Simulation summary

| formula | space group | theory | result | experiment |
|---|---|---|---|---|
| Y₄AgGa | P4/mmm, no. 123 | DFT-r2SCAN | density 5.472 g/cm³; mean distance to the nearest neighbour 3.111 Å; lattice constant a 3.546 Å; lattice constant c 12.87 Å; mean distance from the Ga site to its 12 nearest neighbours 3.244 Å | - |
| MgCuAl | Imma, no. 74 | DFT-r2SCAN | density 4.085 g/cm³; mean distance to the nearest neighbour 2.645 Å; lattice constant a 5.126 Å; lattice constant b 5.210 Å; lattice constant c 6.992 Å; mean distance from the Cu site to its 6 nearest neighbours 2.540 Å | - |
| Ba₂Cd₂Au₄ZnAg | C222, no. 21 | DFT-PBEsol | density 10.21 g/cm³; mean distance to the nearest neighbour 2.850 Å; lattice constant a 6.227 Å; lattice constant b 12.30 Å; lattice constant c 6.199 Å; mean distance from Ag to its 8 nearest neighbours 2.987 Å | - |
| Re₃Ag | Cmmm, no. 65 | DFT-r2SCAN | density 17.86 g/cm³; mean distance to the nearest neighbour 2.660 Å; lattice constant a 2.911 Å; lattice constant b 4.495 Å; lattice constant c 9.473 Å; mean distance from the Re site to its first shell of neighbours 2.855 Å | - |
| SrV2PdS8 | P-3 | DFT-r2SCAN | density 3.502 g/cm³; mean distance to the nearest neighbour 2.259 Å; lattice constant a 5.987 Å; lattice constant c 8.436 Å; mean distance from the S site to its first shell of neighbours 2.256 Å | - |
| SiGe3O8 | C2/m | DFT-r2SCAN | density 5.809 g/cm³; mean distance to the nearest neighbour 1.821 Å; lattice constant a 8.691 Å; lattice constant b 5.644 Å; lattice constant c 4.359 Å; β of the conventional cell 90.19 ° | - |
| TiSe₂ (titanium(IV) selenide) | Pbcn, no. 60 | DFT-HSE06 | density 5.214 g/cm³; mean distance to the nearest neighbour 2.448 Å; lattice constant a 5.711 Å; lattice constant b 7.355 Å; lattice constant c 6.242 Å; mean distance from the Se site to its 3 nearest neighbours 2.549 Å | TiSe2 (hexagonal, P-3m1): density 5.26 g/cm³ |
| CdHg₂ZnTe₃S | Cm, no. 8 | DFT-r2SCAN | density 6.636 g/cm³; mean distance to the nearest neighbour 2.605 Å; lattice constant a 14.80 Å; lattice constant b 4.449 Å; lattice constant c 7.676 Å; β of the conventional cell 100.2 ° | - |
| CdZn7S4Se4 | P3m1 | DFT-r2SCAN | density 4.828 g/cm³; mean distance to the nearest neighbour 2.389 Å; lattice constant a 3.937 Å; lattice constant c 25.99 Å; mean distance from the Cd site to its 4 nearest neighbours 2.564 Å | - |
| LiAlSe2 | P-3m1 | DFT-r2SCAN | density 4.274 g/cm³; mean distance to the nearest neighbour 2.611 Å; lattice constant a 3.686 Å; lattice constant c 6.334 Å; mean distance from the Se site to its 6 nearest neighbours 2.655 Å | - |
| BaLaCuS₂Te | Cmcm, no. 63 | DFT-HSE06 | density 4.924 g/cm³; mean distance to the nearest neighbour 2.639 Å; lattice constant a 4.235 Å; lattice constant b 14.52 Å; lattice constant c 11.66 Å; mean distance from Te to its 2 nearest neighbours 2.671 Å | - |
| Pt2CuB | Imma | DFT-r2SCAN | density 15.11 g/cm³; mean distance to the nearest neighbour 2.124 Å; lattice constant a 5.466 Å; lattice constant b 7.229 Å; lattice constant c 5.167 Å; mean distance from the Cu site to its first shell of neighbours 2.103 Å | - |